First-principles data

Formula	Space group	Case	Theory	Remark	³¹P Fermi contact hyperfine constant [MHz]	b(³¹P) (A∥ = a + 2b) [MHz]
zinc-blende GaP	F-43m, No. 216	gallium on the phosphorus site (Ga(P)), charge -1, spin 1/2, about Cs symmetry, nucleus: P with 4 Ga at 2.35 to 2.37 Å, 3.97 Å from the atom with the most spin	HSE06	the isotropic part lacks core polarization	37.7	12.0